Simulation summary

Crystal, Space group, Theory, Result
WMg2Li3O6, #12, r²SCAN+U, size of the spin moment per tungsten atom with spin-orbit interaction included 0.42 Bohr magnetons
Fr3RbTe2O6, #164, r²SCAN+rVV10, E above hull 0.0 meV/atom; theoretical density 5.93 g cm⁻³; spin-orbit-corrected formation energy per atom -1.627 eV per atom
FeCu2Br6, #15, r²SCAN+U+rVV10, ρλ figure of merit along the worst transport axis 742 ×10⁻¹⁶ Ω m²; transport spin polarization 100 %
Cm2SiAt2, #164, DFT-HSE06, calculated energy gap 0.00 eV